amorphous HfO$_2$ surface at a coverage of 6.7 OH per nm², Mo atom (bonded to 4 N, and to 2 O of the surface) of intact adsorbed Mo(NMe2)4, adsorbate coverage of 0.84 per nm² by r2SCAN on r2SCAN+rVV10 geometries (remark: one small patch, and a learned potential made the glass; a lower magnetic state wasn't used; at best metastable, as a reacted form is lower) => Bader charge of Mo (ground state) 1.97 e, Bader charge of Mo (with the core hole, counting its charge) 1.76 e, adsorbate's gain of Bader electrons with the core hole (which overstates the charge transfer) 0.23
2H-MoS$_2$:Re (P63/mmc, [Re] = 5.8×10²⁰ cm⁻³, 3.12% of Mo sites), periodically doped bulk layered solid, neutral dopants, cell held at the pristine r2SCAN+rVV10 size and shape, no spin-orbit interaction by LAK on r2SCAN+rVV10 geometries (remark: not checked against measurements; the sampled k-points may miss some valleys) => Fermi level above the conduction band edge (undoped host with as many electrons in jellium) 0.078 eV
rutile titanium(IV) oxide (P4$_2$/mnm, No. 136), fluorine replacing oxygen next to fluorine replacing oxygen, charge +1, spin 1/2, about C1 symmetry, nucleus: O with 3 Ti at 1.86 to 2.04 Å, 2.04 Å from the atom with the most spin by PBEsol on HSE06 geometries (remark: this charge is never the stable one) => isotropic ¹⁷O hyperfine coupling a 3.62 MHz, axial ¹⁷O hyperfine coupling b (A∥ = a + 2b) -1.66 MHz, net spin on the atom (in its Voronoi cell) 0.010 electrons
adsorbed Na monomer on Ru(0001) with a complete H adlayer occupying the threefold fcc sites by transition-state theory on rev-vdW-DF2 with r2SCAN+rVV10's prefactor (remark: the same calculation in r2SCAN+rVV10 missed its lab check on barriers; only a scale, as the barrier is under 3 kT) => rate per path of hopping in the easiest direction (250 °C) 3.8e+11 s⁻¹, rate per path of hopping in the easiest direction (400 °C) 6.4e+11 s⁻¹
H in place of one Mo atom in the top plane of the Mo(100) surface, H sits at the side of the vacancy, whose formation is included by RPBE on rescaled rev-vdW-DF2 geometries (remark: the same calculation in rev-vdW-DF2 missed its lab check on pure metals; metastable, as the impurity lies lower away from the site) => substitution energy (H taken from gaseous ½ H2, Mo returned to solid Mo) 0.01 eV, segregation energy (from the like site 4.6 Å deep, negative if this site is favored) -2.91 eV
OH-terminated amorphous InGaZnO$_4$ (6.9 OH nm⁻²), band of the bend of OH bonded to In and Zr (the 2nd highest in wavenumber of 3 such; one mode per cell) at the reacting site after the step O-ZrCl3* + H2O → O-ZrCl2(OH)* + HCl (earlier: ZrCl4 binds at O-H and loses Cl as HCl), 1.2 nm² supercell by r2SCAN+rVV10 (remark: such values missed their lab check in r2SCAN+rVV10; one small patch, and a learned potential made the glass; other bonds also changed, which the equation doesn't show; the product may have lower forms) => harmonic wavenumber 888 cm-1, harmonic wavenumber with D in place of H 645 cm-1
a free-standing (110) film of 7 cation layers cut from tetragonal (P42/nmc) Hf0.5Zr0.5O2, indexed on a 3.6 × 3.6 × 5.2 Å cell, Hf and Zr in alternate planes, bare by r2SCAN on r2SCAN+rVV10 geometries (remark: not checked against measurements; the film left that phase as it relaxed, and what it became depends on the search) => magnitude of the difference between its faces' vacuum levels 0.06 eV
C-type yttrium sesquioxide, aluminum replacing yttrium next to zirconium replacing yttrium, lowest formation energy configuration for each q by HSE06 (remark: the supercell may bias an open shell's anisotropy; unreliable, as a carrier is only weakly bound; not checked against measurements) => lowest principal value of the elastic dipole (positive if it expands the crystal) (charge 0) -21.3 eV, middle principal value of the elastic dipole (positive if it expands the crystal) (charge 0) -10.3 eV, highest principal value of the elastic dipole (positive if it expands the crystal) (charge 0) -5.2 eV